First-principles data

Sr₂Ca₂Si₃GeN₄ (space group Pm) by hybrid DFT (HSE06) -> calculated energy band gap 0.00 eV